DFT results

Q: What does DFT (r2SCAN) give for LaNiBN (#129) (geometry optimized at the r²SCAN level)?
A: The specific Sharvin conductance, (001) plane is 0.465 ×10¹⁵ S/m², the specific Sharvin conductance, (100) plane is 0.690 ×10¹⁵ S/m², the specific Sharvin conductance, (110) plane is 0.696 ×10¹⁵ S/m², the specific Sharvin conductance, (101) plane is 0.654 ×10¹⁵ S/m² and the specific Sharvin conductance, (111) plane is 0.670 ×10¹⁵ S/m².